DFT results

Calculations on monoclinic Ta₂LuYO₈ (C2) (+2% uniaxial deformation along [010]) with DFT (r2SCAN) yield a m_h* (harmonic average over directions) of 1.853 m_0, a strain energy E_s of 2.851 meV/atom and a longitudinal stress in uniaxial tension (+) or compression (−) of 4.041 GPa. Calculations on trigonal In₈Se₅S₃ (P3m1) with PBE+D3(BJ) yield a m_h* (harmonic average over directions) of 0.165 m_0.